Computed values

- Sn<sub>7</sub>Cs<sub>24</sub>As<sub>2</sub>Te<sub>23</sub> (#1), (1-10) surface: r2SCAN meta-GGA (remark: may be polar) surface energy 0.20 J m-2
- Ga<sub>6</sub>PdBa (#123), (201) surface: r²SCAN+rVV10 workfunction 3.46 eV